Calculated properties

## Pt(CH3)Cp adsorbed on Pt(111)
r2SCAN+rVV10//rev-vdW-DF2 results
remark: the same calculation in rev-vdW-DF2 missed its lab check; an adsorbate's ring lies on the surface, and has nearly left its metal
formation energy (against Pt(s), CH4(g) and H2(g)): 5.54 eV

## interstitial-type H defect near the boundary of non-crystalline HfO<sub>2</sub> on non-crystalline In<sub>2</sub>O<sub>3</sub>, 0.6 Å into the amorphous In2O3 from interface 1, bonded to 1 O at charge +1, bonded to 2 Hf + 1 In at charge -1, Fermi level at the VBM of amorphous In2O3, against H2 molecules
HSE06 results
remark: one site in one model; its depth differs with its charge; not checked against measurements
formation energy (charge +1): -3.04 eV

## S_O near the amorphous HfO<sub>2</sub>/WS<sub>2</sub> monolayer heterointerface, 0.7 Å into the amorphous HfO2 from interface 1, at a site bonded to 2 Hf, Fermi level at the VBM of monolayer WS2, against orthorhombic S8 and O2 molecules
r2SCAN+rVV10 results
remark: one site in one model; not converged with the cell's size; not checked against measurements
formation energy (charge +2): 1.80 eV

## Al(C2H5)F adsorbed on Al/Ru-terminated RuAl(110)
r2SCAN+rVV10//rev-vdW-DF2 results
remark: the same calculation in rev-vdW-DF2 missed its lab check; the slab's lower magnetic state isn't used
formation energy (against Al(s), CH4(g), HF(g) and H2(g)): -1.76 eV

## Rh(CH2CHCHCH2)Cp adsorbed on Rh(211) precovered with 1.7 (Cp) per nm², 1.78 nm² cell
r2SCAN+rVV10//rev-vdW-DF2 results
remark: the same calculation in rev-vdW-DF2 missed its lab check on clean surfaces; the search may have missed a lower arrangement of the layer; the slab's lower magnetic state isn't used
formation energy (against Rh(CH2CHCHCH2)Cp(g)): -3.33 eV
change in adsorption energy from the clean surface (positive if weaker): 1.05 eV

## CHOH on I/Mo(110) at an I precoverage of 5.3 atoms/nm², 1.12 nm² cell
RPBE//rev-vdW-DF2 results
remark: the same calculation in rev-vdW-DF2 missed its lab check on clean surfaces
formation energy (against CH4(g), H2O(g) and H2(g)): 2.63 eV

## near-interface Ti_Si in SiO<sub>2</sub>/4H-SiC (polar faces), 1.3 Å into the 4H-SiC from interface 2, the C face, (000-1), of 4H-SiC against SiO2, at a site bonded to 4 C, Fermi level at the VBM of 4H-SiC, against hcp Ti and Si
HSE06 results
remark: one site in one model; includes a wider rearrangement of the stack; a hybrid's energy for a metal is a doubtful reference; not checked against measurements
formation energy (charge +2): 2.08 eV

## F interstitial in amorphous In-Ga-Zn-O (In:Ga:Zn = 1:4:1), at a site where it rests at charge -1 as a fluoride ion, with F bonded to Ga at 1.90 Å, In at 2.19 Å, Fermi level at the conduction band minimum, against ½F2
DD-PBE0 results
remark: a learned potential made the glass; not checked against measurements; one site in one model; includes a lasting rearrangement of the glass
formation energy (charge -1): -4.35 eV

## CH<sub>3</sub>C(CH<sub>2</sub>)CH<sub>2</sub>* on Al-terminated NiAl(100)
r2SCAN+rVV10//rev-vdW-DF2 results
remark: the same calculation in rev-vdW-DF2 missed its lab check
formation energy (against CH4(g) and H2(g)): 2.21 eV

## missing arsenic atom near the interface of Al<sub>0.25</sub>Ga<sub>0.75</sub>As coherently grown on GaAs(001), 5.0 Å into the Al0.25Ga0.75As from interface 1, at a site bonded to 1 Al + 3 Ga, Fermi level at the VBM of GaAs, against grey As
HSE06 results
remark: one site in one model; the defect moves or rebonds away from this site; not converged with the cell's size; not checked against measurements
formation energy (charge -3): 6.59 eV

## Co on Si's site near the interface of pseudomorphic Si0.75Ge0.25 on Si(001), 2.1 Å into the Si0.75Ge0.25 from interface 1, at a site bonded to 4 Si, Fermi level at the VBM of Si0.75Ge0.25, against hcp Co and Si
HISS results
remark: one site in one model; not converged with the cell's size; a hybrid's energy for a metal is a doubtful reference; not checked against measurements
formation energy (charge +1): 2.56 eV

## N_O point defect close to the interface of amorphous HfO<sub>2</sub> on amorphous InGa<sub>3</sub>Zn<sub>2</sub>O<sub>8</sub>, 5.5 Å into the amorphous HfO2 from interface 1, at a site bonded to 4 Hf, Fermi level at the VBM of amorphous InGa3Zn2O8, against N2 molecules and O2 molecules
HISS results
remark: one site in one model; includes a wider rearrangement of the stack; not converged with the cell's size; not checked against measurements
formation energy (charge +5): -9.43 eV
formation energy (charge +4): -7.05 eV

## CH<sub>2</sub>OH adsorbed on CH<sub>3</sub>-precovered Ru(0001) with 5.9 CH<sub>3</sub> per nm², 1.02 nm² cell
optB88-vdW//rev-vdW-DF2 results
remark: the same calculation in rev-vdW-DF2 missed its lab check on clean surfaces
formation energy (against CH4(g), H2O(g) and H2(g)): 0.84 eV
change in adsorption energy from the clean surface (positive if weaker): 0.02 eV

## SiH<sub>2</sub>Cl(ads) on Si-terminated t-WSi<sub>2</sub>(112) (W precoverage = 18.5 nm⁻²), 1.24 nm² cell
r2SCAN+rVV10//rev-vdW-DF2 results
remark: the same calculation in rev-vdW-DF2 missed its lab check on clean surfaces; an adsorbed state may be short-lived; the layer is metastable
formation energy (against SiH4(g), HCl(g) and H2(g)): -4.16 eV
change in adsorption energy from the clean surface (positive if weaker): -2.36 eV

## Hf(CH3O)(MeCp)2 adsorbed on Hf/N-terminated HfN(100)
optB88-vdW//rev-vdW-DF2 results
remark: the same calculation in rev-vdW-DF2 missed its lab check
formation energy (against Hf(s), CH4(g), H2O(g) and H2(g)): 8.46 eV

## CHCHCCHC on η2-CuAl(001), Al/Cu termination, axes chosen so that b < c < a
r2SCAN+rVV10//rev-vdW-DF2 results
remark: the same calculation in rev-vdW-DF2 missed its lab check
formation energy (against CH4(g) and H2(g)): 7.77 eV

## H adatom on Nb-precovered, Si-terminated NbSi<sub>2</sub>(10-12) (16.9 Nb/nm²), 1.53 nm² cell
RPBE//rev-vdW-DF2 results
remark: the same calculation in rev-vdW-DF2 missed its lab check on clean surfaces; the surface itself rearranges; the layer rearranges into a lower form than its reference; an adsorbed state may be short-lived; the layer is metastable
formation energy (against H2(g)): -0.76 eV
change in adsorption energy from the clean surface (positive if weaker): -0.45 eV

## CFC(O)O on the (100) surface of iridium
rev-vdW-DF2 results
remark: this method missed its lab check
formation energy (against H2O(g), CH4(g), HF(g) and H2(g)): 3.03 eV

## interstitial-type H defect near the boundary of non-crystalline Y<sub>2</sub>O<sub>3</sub> on non-crystalline SiO<sub>2</sub>, 1.3 Å into the amorphous SiO2 from interface 1, bonded to 1 O at charge +1, bonded to 1 Si at charge -1, Fermi level at the VBM of amorphous Y2O3, against H2 molecules
HSE06 results
remark: one site in one model; includes a wider rearrangement of the stack; not converged with the cell's size; not checked against measurements
formation energy (charge -1): 3.27 eV

## AlH(iPr-amd) adsorbed on Al-terminated Ni2Al3(10-11), iPr-amd: N,N'-diisopropylacetamidinate
rev-vdW-DF2 results
remark: this method missed its lab check
formation energy (against Al(s), CH4(g), NH3(g) and H2(g)): 4.01 eV

## adsorbed SiH<sub>3</sub> on the Si-terminated (111) surface of C54-phase TiSi<sub>2</sub> at a C<sub>6</sub>H<sub>6</sub> precoverage of 1.7 nm⁻², 1.82 nm² cell
rev-vdW-DF2 results
remark: this method missed its lab check on clean surfaces
formation energy (against SiH4(g) and H2(g)): -0.46 eV

## SiF3 adsorbed on Ru/Si-terminated CsCl-type RuSi(110) precovered with 14.4 Si per nm², 0.97 nm² cell
RPBE//rev-vdW-DF2 results
remark: the same calculation in rev-vdW-DF2 missed its lab check on clean surfaces
formation energy (against HF(g), SiH4(g) and H2(g)): -3.49 eV
change in adsorption energy from the clean surface (positive if weaker): 0.48 eV

## interstitial O near the interface of amorphous SiO2 on amorphous InGaZnO4, 3.7 Å into the amorphous InGaZnO4 from interface 1, bonded to 1 O at charge +2, bonded to 2 Ga + 1 In at charge -2, Fermi level at the VBM of amorphous InGaZnO4, against O2 molecules
HSE06 results
remark: one site in one model; its depth differs with its charge; not checked against measurements
formation energy (charge -1): 3.52 eV

## Co(acac) adsorbed on Co/Si-terminated CoSi2(110), acac: acetylacetonate
rev-vdW-DF2 results
remark: this method missed its lab check
formation energy (against Co(s), CH4(g), H2O(g) and H2(g)): 3.11 eV